Calculated properties

With GFN1-xTB (tight binding), we obtain for triclinic ordered InSb<sub>0.2</sub>P<sub>0.2</sub>As<sub>0.6</sub> [P1, No. 1] a cell volume per atom of 28.9 A^3/atom.